Computed values

| Compound | Space group | Case | Functional | Result | observed |
|---|---|---|---|---|---|
| V2F7 | Imma, orthorhombic | - | HSE06 | theoretical band gap 2.72 eV | - |
| MgSb4Te7 | P-3m1, trigonal | - | HSE06 | theoretical band gap 0.57 eV | - |
| ordered W0.1875Mo0.8125 | Amm2, orthorhombic | - | r2SCAN | density 11.90 g/cm³; energy above competing phases 2 meV/atom; cohesive energy 6.06 eV/atom; states at Fermi level 0.48 per eV per atom | - |
| γ2-Mn5Al8 | - | - | Meep, on r²SCAN | contrast of the mask's dense lines 91.1 %; mask's difference in best focus between two pitches 13.3 nm | - |
| rhombohedral Bi | R-3m | (0001) surface | r²SCAN+rVV10 | work function 4.12 eV | Bi (R-3m): work function = 4.25 eV (photoelectric) |
| Sr3TiNb4O15 | Pc, monoclinic | - | TASK | theoretical excess of the least direct gap over the band gap in TASK 0.49 eV | - |
| ThAl4C4 | I4/m, tetragonal | - | r2SCAN | bulk modulus 172 GPa | - |
| Ba2Fe2OS2F2 | I4/mmm, tetragonal | - | r2SCAN | shear modulus 39 GPa; Young's modulus 100 GPa | - |
| calcium gadolinium aluminate | I4mm, tetragonal | - | r2SCAN | net moment 0.00 μB/atom | - |
| W2AlB2 | Cmmm, orthorhombic | spin-orbit: if heavy | Ziman's formula (on r²SCAN's electron-phonon coupling, with PBEsol's spin-orbit correction) | rise of the phonon-limited resistivity with temperature at 300 K in r2SCAN, with any correction for spin-orbit coupling 0.433 % per K | - |
| Na4Mn5O12 | C2/c, monoclinic | - | r2SCAN | energy of formation -2.00 eV/atom | - |
| V3O2Te4 | C2/m, monoclinic | - | r2SCAN | volume 25.3 Å³/atom | - |
| neodymium dioxymonocyanamide | P-3m1, trigonal | - | r2SCAN | energy of formation -2.29 eV/atom | - |
| IrPSe4 | P2/m, monoclinic | temperature: 300 | r²SCAN+rVV10 | lattice thermal conductivity in its best direction at 300 K by the Boltzmann equation in r2SCAN 23.02 W/(m K); mean lattice thermal conductivity with one isotope of each element at 300 K by the Boltzmann equation in r2SCAN 16.03 W/(m K); share of the heat-carrying phonons' scattering that is by four-phonon collisions at 300 K by the Boltzmann equation in r2SCAN 3.5 %; free path beyond which half of the heat is carried at 300 K by the Boltzmann equation in r2SCAN 68.9 nm; lattice thermal conductivity along a at 300 K by the Boltzmann equation in r2SCAN 2.02 W/(m K); lattice thermal conductivity along b at 300 K by the Boltzmann equation in r2SCAN 21.94 W/(m K) | - |
| NaFe4As12 | Im-3, cubic | - | r2SCAN | net moment 0.00 μB/atom | - |
| TiV3Ga2C2 | P3m1, trigonal | - | r2SCAN | shear modulus 128 GPa; Young's modulus 310 GPa | - |